LAK on r2SCAN geometries gives an In atom (bonded to 6 O at 2.15 to 2.27 Å) in InGaZnO4 in a low-density amorphous state at 4.75 g/cm³ (quenched sample no. 1, free of defects) (remark: such values missed their lab check, which had only other elements; a learned potential made the glass) a ¹¹⁵In C_Q of 156 MHz.